Compound, Space group, Case, Functional, Remark, DOS within ~0.2 eV of EF [states/eV per atom]
GeGa2Te4, R3m, +0.8% biaxial strain in the (0001) plane, rev-vdW-DF2, doubtful, 0.270